First-principles data

* Au1 Br5 La4(010) surface [C2/m, No. 12], slab thickness = 4.1 Å: HSEsol (remark: doubtful: it includes the strain energy of another functional's geometry) surface energy 0.6 J/m^2
* Ge1 Mg2 O4 [Imma, No. 74]: DFT-PBEsol bulk modulus B 154 GPa [experiment: Ge1 Mg2 O4 (phase not stated): bulk modulus = 179 GPa]
* Ga10 La2 Pd1(101) surface [I4/mmm, No. 139], slab thickness = 12.9 Å: vdW-DF3-opt1 D(E) averaged from about 0.2 eV below to about 0.2 eV above E$_{F}$ 0.349 states/eV per atom
* Ca1 Co1 Sb2, (101) surface slab, thickness ≈ 8 Å, indices referred to the ordered cell: DFT-HSE06 (remark: doubtful) maximum atom-resolved spin moment 1.745 μB
* Ti3WAl2 [P4/mmm], neutral He interstitial, 24-atom cell: HSE12s D(E) averaged from about 0.4 eV below to about 0.4 eV above E$_{F}$ 0.464 states/eV per atom
* Be4Si4SbNAs6 [P1]: DFT-r2SCAN cell volume per atom 18 Å^3/atom
* Hf1 Mn2 Nb1(110) surface [P4/mmm, No. 123], slab thickness = 6.5 Å: DFT-PBEsol surface energy 2.6 J/m^2
* Cr2 Ge1 Mn1 S6 [R3, No. 146], $\mathrm{Sb_{S}}$ (site 2 of 2), site fraction 1/18: DFT-PBEsol D(E) averaged from about 0.4 eV below to about 0.4 eV above E$_{F}$ 0.460 states/eV per atom, spin polarisation near the Fermi level -32.31 %, net spin magnetisation per cell 23.78 μB, maximum atom-resolved spin moment 3.231 μB
* Ir1 Ni2 Sc4 Zn1 [R-3m, No. 166], $\mathrm{V_{Zn}}^{×}$, relative to the pure elements, supercell of 32 atoms: rMS-RPBEl (remark: doubtful: it includes the strain energy of another functional's geometry) defect formation enthalpy ΔH$_{f}$ 0.9 eV
* Mg1 Mn1 Sn4 [Fmmm, No. 69]: DFT-PBEsol D(E) averaged from about 0.4 eV below to about 0.4 eV above E$_{F}$ 0.556 states/eV per atom, maximum atom-resolved spin moment 2.035 μB
* chalcopyrite CuGaSe2 [I-42d], As substituting for Ga, 1 in 8: DFT-HSE06 (remark: doubtful: it includes the strain energy of another functional's geometry) substitution energy 2.7 eV
* HfTi4MoN6 [C2/m]: PET-OMat-S (machine-learned potential) modulus of rigidity (Hill average) 144.1 GPa, VRH Young's modulus 365.7 GPa, polycrystalline Poisson's ratio ν (Hill average) 0.269, polycrystalline longitudinal elastic wave velocity v$_{l}$ 7.782 km s⁻¹, transverse acoustic velocity v$_{T}$ in polycrystalline form 4.375 km s⁻¹, Θ$_{D}$ (elastic) 670.3 K
* LiGaPb2O6 [P-31m], (10-10) surface, 9.3 Å film: HSEsol ionisation energy 7.5 eV
* Ga2 Ir1 La5 [Pbam, No. 55], $\mathrm{V_{La}}^{×}$ (next to 2 Ir), calculated in a cell of 32 atoms: vdW-DF D(E) averaged from about 0.4 eV below to about 0.4 eV above E$_{F}$ 1.075 states/eV per atom
* La4Lu2IrTe2 [Amm2]: DFT-PBEsol D(E) averaged from about 0.4 eV below to about 0.4 eV above E$_{F}$ 0.901 states/eV per atom, modulus of rigidity (Hill average) 26.84 GPa, VRH Young's modulus 69.73 GPa, frequency of the highest optical mode at Γ in the computed cell 152.7 cm^-1, polycrystalline Poisson's ratio ν (Hill average) 0.299, polycrystalline longitudinal elastic wave velocity v$_{l}$ 3.216 km s⁻¹
* Al3 Fe5 [Im-3m, No. 229], $\mathrm{V_{Fe}}^{×}$ (next to 8 Fe), calculated in a cell of 32 atoms: BEEF-vdW D(E) averaged from about 0.4 eV below to about 0.4 eV above E$_{F}$ 0.944 states/eV per atom, spin polarisation near the Fermi level -29.91 %, net spin magnetisation per cell 28.52 μB, maximum atom-resolved spin moment 2.514 μB